We ran RPBE//rev-vdW-DF2 on AlH3(N(CH3)3) adsorbed on Rh(111) precovered with 1.9 acac per nm² (1.57 nm² cell, acac: acetylacetonate) (remark: the same calculation in rev-vdW-DF2 missed its lab check on clean surfaces; it may split as it lands; the clean surface's cell may differ in width) and found that its change in adsorption energy relative to the clean surface (positive = weaker binding) is 0.78 eV.
When HCOOH adsorbed on the (10-15) face of ruthenium with an existing adlayer of 1.8 EtCp/nm² (surface cell area 1.69 nm²) is calculated with rev-vdW-DF2 (remark: this method missed its lab check on clean surfaces; an adsorbed state may be short-lived; the clean surface's cell may differ in width), the change in adsorption energy relative to the clean surface (positive = weaker binding) is -0.01 eV.
When PF3 adsorbed on the Si-terminated (011) surface of MnP-type RhSi (axes b < a < c) with 15.2 Si per nm² adsorbed beforehand (surface cell area 1.58 nm²) is calculated with RPBE//rev-vdW-DF2 (remark: the same calculation in rev-vdW-DF2 missed its lab check on clean surfaces; it binds differently on the clean surface), the change in adsorption energy relative to the clean surface (positive = weaker binding) is 0.76 eV.
When MoO2Br2 adsorbed on Br-precovered Mo(321) with 6.3 Br atoms per nm² (surface cell area 1.11 nm²) is calculated with optB88-vdW//rev-vdW-DF2 (remark: the same calculation in rev-vdW-DF2 missed its lab check on clean surfaces; the layer rearranges into a higher form than its reference, and a lower one may exist; an adsorbed state may be short-lived; it may split as it lands), the change in adsorption energy relative to the clean surface (positive = weaker binding) is 2.97 eV.
We ran optB88-vdW//rev-vdW-DF2 on Al(C2H5)3 adsorbed on Al/Ni-terminated NiAl(110) precovered with 2.4 dmap per nm² (1.64 nm² cell, dmap: 1-dimethylamino-2-propoxide) (remark: the same calculation in rev-vdW-DF2 missed its lab check on clean surfaces; it may split as it lands; the layer has a lower arrangement that the search missed; the clean surface's cell may differ in width; it binds differently on the clean surface) and found that its change in adsorption energy relative to the clean surface (positive = weaker binding) is 0.47 eV.
When TiCpCl3 adsorbed on Al-terminated γ-TiAl(110) precovered with 6.6 H per nm² (surface cell area 1.37 nm²) is calculated with optB88-vdW//rev-vdW-DF2 (remark: the same calculation in rev-vdW-DF2 missed its lab check on clean surfaces; the layer rearranges into a lower form than its reference; it binds differently on the clean surface), the change in adsorption energy relative to the clean surface (positive = weaker binding) is -0.86 eV.
When SiH4 adsorbed on Si-terminated NbSi2(10-12) precovered with 13.7 Si per nm² (1.53 nm² cell) is calculated with r²SCAN+rVV10//rev-vdW-DF2 (remark: the same calculation in rev-vdW-DF2 missed its lab check on clean surfaces; an adsorbed state may be short-lived; the layer has a lower arrangement that the search missed; it binds differently on the clean surface), the change in adsorption energy relative to the clean surface (positive = weaker binding) is 0.64 eV.
When adsorbed SiHCl3 on Si-terminated Mo3Si(110) carrying 14.8 pre-adsorbed F per nm² (surface cell area 1.35 nm²) is calculated with RPBE//rev-vdW-DF2 (remark: the same calculation in rev-vdW-DF2 missed its lab check on clean surfaces; the surface itself rearranges; the layer rearranges into a lower form than its reference; may include a further rebuilding of the surface; it binds differently on the clean surface), the change in adsorption energy relative to the clean surface (positive = weaker binding) is -0.03 eV.
When HCOO adsorbed on Ir(211) precovered with 1.6 (EtCp) per nm² (1.82 nm² cell) is calculated with r²SCAN+rVV10//rev-vdW-DF2 (remark: the same calculation in rev-vdW-DF2 missed its lab check on clean surfaces; the clean surface's cell may differ in width), the change in adsorption energy relative to the clean surface (positive = weaker binding) is 0.02 eV.
When MoOCl4 adsorbed on Si-terminated tetragonal MoSi2(112) precovered with 6.5 CH3 per nm² (1.24 nm² cell) is calculated with optB88-vdW//rev-vdW-DF2 (remark: the same calculation in rev-vdW-DF2 missed its lab check on clean surfaces; the surface itself rearranges; the layer rearranges into a higher form than its reference, and a lower one may exist; an adsorbed state may be short-lived; it may split as it lands; the layer has a lower arrangement that the search missed; may include a further rebuilding of the surface), the change in adsorption energy relative to the clean surface (positive = weaker binding) is 1.25 eV.
We ran rev-vdW-DF2 on adsorbed Si2H6 on Si-terminated TaSi2(10-12) carrying 9.2 pre-adsorbed Cl per nm² (surface cell area 1.53 nm²) (remark: this method missed its lab check on clean surfaces; the surface itself rearranges; the layer rearranges into a lower form than its reference; it may split as it lands; an adsorbate has partly split; may include a further rebuilding of the surface; the layer is metastable; it binds differently on the clean surface) and found that its change in adsorption energy relative to the clean surface (positive = weaker binding) is 1.13 eV.
When C2 adsorbed on the I-precovered (3.3 nm⁻²), Al/Co-terminated CoAl(110) surface (surface cell area 0.91 nm²) is calculated with rev-vdW-DF2 (remark: this method missed its lab check on clean surfaces; the program warned about an electronic state), the change in adsorption energy relative to the clean surface (positive = weaker binding) is -0.12 eV.
We ran RPBE//rev-vdW-DF2 on SiHCl2 adsorbed on Co/Si-terminated CoSi(100) precovered with 1.9 (Cp) per nm² (1.56 nm² cell) (remark: the same calculation in rev-vdW-DF2 missed its lab check on clean surfaces; the clean surface's cell may differ in width) and found that its change in adsorption energy relative to the clean surface (positive = weaker binding) is 0.01 eV.
We ran r²SCAN+rVV10//rev-vdW-DF2 on SiH2Cl2* on iPr-amd-precovered Si-terminated CoSi2(111) (1.3 iPr-amd per nm²) (1.49 nm² cell, iPr-amd: N,N'-diisopropylacetamidinate) (remark: the same calculation in rev-vdW-DF2 missed its lab check on clean surfaces; the clean surface's cell may differ in width) and found that its change in adsorption energy relative to the clean surface (positive = weaker binding) is -0.01 eV.
When H2* on Al/Ir-terminated IrAl(110) precovered with 8.8 CH3/nm² (surface cell area 1.02 nm²) is calculated with RPBE//rev-vdW-DF2 (remark: the same calculation in rev-vdW-DF2 missed its lab check on clean surfaces; it may split as it lands), the change in adsorption energy relative to the clean surface (positive = weaker binding) is 0.00 eV.
We ran RPBE//rev-vdW-DF2 on Ru(EtCp)2 adsorbed on Al-terminated RuAl(100) precovered with 13.6 H per nm² (surface cell area 1.61 nm²) (remark: the same calculation in rev-vdW-DF2 missed its lab check on clean surfaces; it binds differently on the clean surface) and found that its change in adsorption energy relative to the clean surface (positive = weaker binding) is -0.27 eV.
We ran RPBE//rev-vdW-DF2 on atomic Si adsorbed on Si-terminated C54-TiSi2(111) precovered with 8.8 Si per nm² (surface cell area 1.82 nm²) (remark: the same calculation in rev-vdW-DF2 missed its lab check on clean surfaces; the surface itself rearranges; the search may have missed a lower arrangement of the layer; the clean surface's cell may differ in width) and found that its change in adsorption energy relative to the clean surface (positive = weaker binding) is -0.20 eV.
We ran rev-vdW-DF2 on SiHI2 on the Si-terminated IrSi(011) surface (axes b < a < c) with a precoverage of 8.9 Cl per nm² (surface cell area 1.57 nm²) (remark: this method missed its lab check on clean surfaces; an adsorbed state may be short-lived) and found that its change in adsorption energy relative to the clean surface (positive = weaker binding) is 1.07 eV.